Simulation summary

1. hydroxylated α-Al2O3(0001), with 15.3 bridging OH per nm², Fe atom (in C4FeO4; bonded to 4 C, and to O of the surface) of the adsorbed product of the step Fe(CO)5 → Fe(CO)4* + CO, coverage 0.73 per nm²: r²SCAN ΔSCF on r²SCAN+rVV10 geometries (remark: not checked against measurements; the product may have lower forms; less sure for a transition metal in a compound) initial-state part of the Fe 2p3/2 shift (relative to Fe bonded to 5 C in gaseous Fe(CO)5) -1.77 eV